{"compound": "gaseous SiF2(NHtBu)", "system": "name: (tert-butylamido)difluorosilicon", "method": "ωB97M-V//ωB97X-D3(BJ)", "Si 3p character of the added electron's orbital in the geometry-optimised anion [%]": 40, "Si 3s character of the added electron's orbital in the geometry-optimised anion [%]": 34, "F 2p character of the added electron's orbital in the geometry-optimised anion [%]": 11, "N 2p character of the added electron's orbital in the geometry-optimised anion [%]": 6, "r.m.s. radius of the attached electron's orbital in the geometry-optimised anion [Å]": 1.8}
{"compound": "gas-phase dissociative electron attachment e⁻ + Si(tBu)Cl3 → Si(tBu)Cl2⁻ + Cl", "method": "PBE0-D3(BJ)//ωB97X-D3(BJ)", "remark": "not checked against measurements", "thermodynamic threshold (T = 0 K) [eV]": 2.58}
{"compound": "adsorbed Rh(CH2CHCH2)3 on the Si-terminated (011) surface of MnP-type RhSi (axis convention b < a < c)", "method": "rev-vdW-DF2", "remark": "this method missed its lab check on binding energies", "free energy of adsorption with harmonic vibrational contributions at 200 °C and 10 Pa [eV]": 0.10, "free energy of adsorption with harmonic vibrational contributions at 300 °C and 10 Pa [eV]": 0.38, "free energy of adsorption with harmonic vibrational contributions at 400 °C and 10 Pa [eV]": 0.67}
{"compound": "Ti at the Σ5 symmetric tilt GB in bcc Mo with boundary plane (210) and tilt axis [001]", "system": "on Mo sites, solute coverage 1.13 atoms/nm²", "method": "PBEsol + Landauer transport", "remark": "the same calculation in r2SCAN missed its lab check on pure metals' clean boundaries; the solute hardly binds there; the solute's site lies off the boundary plane; may not be converged", "segregation-induced change in GB specific resistance [fΩ m²]": 0.034, "area-normalized resistance [fΩ m²]": 0.942, "mean electron reflection probability [%]": 54.1, "Landauer–Büttiker conductance per unit area [×10¹⁵ S/m²]": 0.5746}
{"compound": "Si–Si bond cleavage in the silicon cluster model Si(SiH3)F2-SiH3 by aqueous HO2⁻ with the O–O bond left intact", "system": "explicit solvation by 3 further H2O, 1 mol dm⁻³ etchant, by an associative mechanism", "method": "ωB97M-V/C-PCM//B3LYP-D4", "remark": "this method missed its lab check", "ΔG(separated reactants → reactant complex) at 25 °C [kJ/mol]": 11.5, "G_rel of the intermediate (adduct, 25 °C, separated reactants as reference) [kJ/mol]": -58.7, "Gibbs energy of the second transition state relative to the separated reactants (Si-O forms, Si-Si breaks and H transfer, 25 °C) [kJ/mol]": 6.0, "Gibbs free energy of the product complex relative to the separated reactants at 25 °C [kJ/mol]": -163.8}
{"compound": "(Ga, V) co-doped rutile TiO2 with 1 Ga and 1 V on Ti sites in 8 formula units", "system": "energetically most favorable arrangement found, stress-free (P1), referred to the ideal rutile cell with a ≤ b", "method": "GGA-PBEsol", "remark": "the same calculation in r2SCAN+rVV10 missed its lab check; the cell is polar, so this may be a frozen ferroelectric's response; undoped rutile TiO2 comes out much too soft", "frequency of the soft mode polarized along a [cm^-1]": 116, "soft-mode frequency ωs in the b direction [cm^-1]": 86, "soft-mode frequency along the c axis [cm^-1]": 189, "soft-mode fraction of the ionic dielectric tensor component ε_ion,aa": 0.14, "ratio of the soft-mode dielectric strength to the ionic permittivity along b": 0.23, "relative contribution of the soft mode to the lattice dielectric constant along c": 0.45}
{"compound": "tetragonal zirconia", "system": "Mg_i center", "method": "DD-RSH-CAM", "remark": "a lower state may be missing; a further charge may be stable; this method missed its lab check", "maximum stable charge state, q_max [e]": 2, "lowest stable charge state [e]": 0.00}
{"compound": "amorphous InGaZnO4 quenched at 3 K/ps", "system": "O atom (bonded to 1 In and 2 Ga; to 2 In and 2 Ga without the defect; 3.03 Å from the defect) at an O vacancy holding one H (charge +1; as H on metal; the missing O was bonded to 1 In, 1 Ga and 2 Zn; nearest metals Zn at 1.7 Å, Zn at 1.8 Å, Ga at 2.1 Å, In at 3.0 Å and Zn at 3.2 Å)", "method": "HSE06 on r²SCAN geometries", "remark": "such values missed their lab check; a learned potential made the glass; includes a lasting rearrangement of the glass", "¹⁷O QCC (C_Q) [MHz]": -5.48}
{"compound": "amorphous SiO2 with 4.1 Si-CH3 per nm²", "system": "C atom (in C11H20O2; bonded to H and 2 C) of reacted 2,2,6,6-tetramethyl-3,5-heptanedione (enol) (turned into C12H23O2 (with CH3 from the slab, on Si)), coverage 0.34 per nm²", "method": "PBEsol ΔSCF on r²SCAN+rVV10 geometries", "remark": "not checked against measurements; one small patch, and a learned potential made the glass; other products may be lower", "core-level C 1s binding-energy shift (relative to C bonded to H and 2 C in gaseous Hthd) [eV]": -1.29}
{"compound": "thermal RhAl ALD (substrate: Al/Rh-terminated RhAl(110), pulse sequence: RhF6, Al(N(CH3)2)3, H2)", "system": "doses: 10 Pa for 2 s then 100 Pa for 10 s then 100 Pa for 10 s, with 5 s purges", "method": "a mean-field microkinetic model on RPBE//rev-vdW-DF2 (worse than guessing on published processes)", "remark": "this model missed its lab check; saturation is unsure, as dense layers rebuild the surface; no growth of RhAl, with solid AlF3 favoured; that may be false, as this functional puts deposition too far uphill", "net Al loading per cycle at T = 100 °C [atoms/nm²]": 0.00, "net Rh loading per cycle at T = 100 °C [atoms/nm²]": 0.00}
{"compound": "Cu(110) surface carrying 11.2 adsorbed nitrogen atoms per nm², with no termination before adsorption", "system": "reaction NH3(g) → N(surface) + 3/2 H2(g), A = 0.72 nm² per surface cell", "method": "r²SCAN+rVV10", "remark": "this method missed its lab check; a rebuilt layer, which a real surface needn't reach", "mean ΔE_rxn from zero up to this coverage [eV]": 1.51}
{"compound": "amorphous TiO2 with 4.1 OH per nm²", "system": "bis(ethylcyclopentadienyl)ruthenium adsorbed on a full inhibitor layer of acetic acid (bound by AcOH + OH* → C2H3O2* + H2O; 4.1 per nm²), 1.46 nm² cell", "method": "transition-state theory on optB88-vdW//r²SCAN+rVV10", "remark": "not checked against measurements; one patch of a glass that a learned potential made; with estimated vibrations", "kB T² d ln k_des/dT for molecular desorption at 250 °C [eV]": 1.16, "log10 of the molecular desorption rate constant in s⁻¹ at 150 °C": 4.4, "log10 of the molecular desorption rate constant in s⁻¹ at 250 °C": 7.1, "log10 of the molecular desorption rate constant in s⁻¹ at 350 °C": 8.9}